amorphous In-Zn-O with In:Zn = 1:2, Zn atom (neighbours O at 2.04, 2.07, 2.23, 2.29 and 2.39 Å; H at 1.71 Å; nearest metal Zn at 2.74 Å; 1.71 Å from the defect) at an O vacancy holding two H (charge 0; as two H on metals; the missing O was bonded to 2 In and 2 Zn; nearest metals Zn at 1.9 Å, In at 2.1 Å, In at 2.2 Å, Zn at 3.0 Å and Zn at 3.3 Å) by DFT-r2SCAN (remark: not checked against measurements; a learned potential made the glass; with the core hole its sign may differ) -> initial-state contribution to the Zn 1s binding energy shift from the average over Zn atoms in the defect-free film -0.12 eV, initial-state Zn 1s core-level shift (CLS) from the same atom's binding energy in the pristine structure -0.09 eV
bare W(110), reaction C11H19O2* + H2O → Hthd + OH* at a full inhibitor layer of 2,2,6,6-tetramethyl-3,5-heptanedione (enol) (bound by Hthd → C11H19O2* + ½ H2; 1.3 per nm²), 1.48 nm² cell, gas at 10 Pa by transition-state theory on rev-vdW-DF2//r²SCAN+rVV10 (remark: r2SCAN+rVV10 missed its lab check on layers' densities and losses) -> Arrhenius desorption energy E_des of the gaseous product, T = 250 °C 2.42 eV, lg(k_des/s⁻¹) for gaseous product desorption, T = 250 °C -2.0
platinum adatom on the silicon-terminated (001) face of Pt2Si in the I4/mmm structure, without reconstruction, thermodynamically most stable termination by RPBE (remark: the same calculation in r2SCAN missed its lab check on pure metals' adatoms; this ideal face wouldn't be stable in equilibrium) -> diffusion barrier E_m 0.19 eV, activation energy for diffusion (formation + migration), stoichiometric crystal at 300 °C 0.81 eV
amorphous Si3N4 with 4.3 NH2 and 4.3 NH per nm², CF3C2H4SH adsorbed, 1.16 nm² cell, gas at 10 Pa by transition-state theory on r²SCAN+rVV10 (remark: not checked against measurements; one patch of a glass that a learned potential made; the slab has a lower form) -> common logarithm of the fraction of sites occupied by the intact molecule at equilibrium at 250 °C, disregarding reactions -6.6
dissociative ionization of gas-phase CH3 by electron impact to give CH2⁺ + H + 2e⁻ by PBE0-D3(BJ)//ωB97X-D3(BJ) (remark: not checked against measurements) -> thermodynamic threshold (T = 0 K) 15.10 eV
reaction Ti(CH3CH(CH3)O)* → Ti(CH3C(CH3)O)* + H* on Al-terminated γ-TiAl(110) by RPBE//rev-vdW-DF2 (remark: this method puts whole depositions too far uphill; may include the slab's own magnetism) -> energy change of the surface reaction, each species adsorbed on its own 0.33 eV
Si(100)-(2×1) passivated with one H per dimer atom (two per dimer), etch step (*Si)SiF3 + F(g) → *Si• + SiF4(g) (F• breaking the last Si-Si back bond; once the site has reacted with 2 HF), 1.18 nm^2 surface supercell by r²SCAN+rVV10 (remark: this method missed its lab check on barriers; no saddle was found; semilocal DFT tends to lower or remove radicals' barriers) -> activation energy from the initial state 0.00 eV
splitting of surface-bound N2H4 into 2 surface-bound NH2 fragments on the (0001) face of ruthenium already carrying 5.9 NH per square nanometer, cell cross-section 1.02 nm^2 by harmonic transition-state theory on RPBE//rev-vdW-DF2 (remark: the layer rearranges into a lower form than its reference) -> log10 k_b (s⁻¹ per site, unit coverages) at 300 °C -4.0
atomic O adsorbed on Ni/Si-terminated NiSi(010) (axes b < a < c) by rev-vdW-DF2 (remark: this method missed its lab check) -> reaction energy of formation from gaseous H2O and gaseous H2 -1.23 eV
β-PbF2 (111) surface, reaction Pb* + F* + CH3OH(g) → Pb(OCH3)* + HF(g) at a top Pb atom (originally bonded to 7 F), 1.35 nm^2 surface supercell by r²SCAN+rVV10 (remark: not checked against measurements) -> ligand uptake energy (negative = exothermic) 0.52 eV
RuCp2 adsorbed on amorphous HfO2 with 6.7 OH per nm², molecular adsorbate, areal density 0.84 nm⁻² by HSE06-D3//r²SCAN+rVV10 (remark: not checked against measurements; one small patch, and a learned potential made the glass) -> electronic adsorption energy ΔE_ads, exothermic negative -1.22 eV
splitting of surface-bound SiI3N(C(CH3)(NCH(CH3)2))(CH(CH3)2) into surface-bound SiI3 and N,N'-diisopropylacetamidinate fragments on the Si-terminated (111) face of CoSi2, iPr-amd: N,N'-diisopropylacetamidinate by harmonic transition-state theory on rev-vdW-DF2 (remark: this method missed its lab check on barriers; a lower, chelated state may have been missed) -> log10 of the rate constant of the forward reaction in s⁻¹ at 200 °C -8.8, log10 of the rate constant of the forward reaction in s⁻¹ at 300 °C -5.1, log10 of the rate constant of the forward reaction in s⁻¹ at 400 °C -2.5
antipolar o-Hf0.5Zr0.5O2 (Pbca) with 18.8% Dy cation substitution compensated by 4.69% vacancies on the O sublattice, relaxed lattice parameters and positions (zero stress), one Hf13Zr13Dy6O61 SQS, no configurational averaging by r²SCAN+rVV10 (remark: the antipolar phase is strongly distorted; a more distorted form of the stress-free antipolar phase is lower) -> ECN(O) 3.4, mean O bond length 2.155 Å
the coincidence interface of IrAl(110) with O-terminated α-quartz SiO2(0001), matched at 10:6 surface cells, rotated by 0°, SiO2 strained by 1.4% and -0.6% by RPBE (remark: the same calculation in r2SCAN missed its lab check; an idealized interface; a lower structure may exist; the partner has distorted; the bare oxygen-rich face may have a lower form) -> W_adh 4.30 J m-2, work of separation, with each side retaining its own interfacial atoms 5.33 J m-2
Pt2CdZn (space group P4/mmm), at the r2SCAN equilibrium geometry by r²SCAN + Boltzmann transport with a constant relaxation time (remark: this method missed its lab check on Hall coefficients for a constant mean free path) -> low-field ordinary Hall constant at 295 K for a field applied along the a direction (positive if hole-like) 0.076 ×10⁻¹⁰ m³/C, low-field ordinary R_H (295 K, H ∥ c) 1.30 ×10⁻¹⁰ m³/C, direction-averaged initial slope dρ_H/dB of the ordinary Hall resistivity at 295 K (negative if electron-like) 0.484 ×10⁻¹⁰ m³/C
initially unpassivated copper (110) surface with bromine adsorbed to an areal density of 11.2 atoms/nm², reaction Br(g) → Br(surface), 0.72 nm^2 surface supercell by r²SCAN+rVV10 (remark: this method missed its lab check; a rebuilt layer, which a real surface needn't reach) -> average reaction energy from zero to this coverage -2.92 eV